DFT results

Task: estimate the r²SCAN result for SrCaZnP₂ [Cmc2₁] (absolute temperature 300 K).
Answer: median free path of the heat carriers 19 nm, median v_g (heat carriers) 2.3 km/s and median lifetime of heat-carrying phonons 7.9 ps